| Formula | Symmetry | Case | Functional | E_vac − E_CBM [eV] |
|---|---|---|---|---|
| ZnCaBaP2 | #36 | (100) surface, 8.3 Å film | HSE12s+SOC | 2.34 |
| hafnium germanate | #113 | (100) surface, 11.6 Å film | r²SCAN | 4.06 |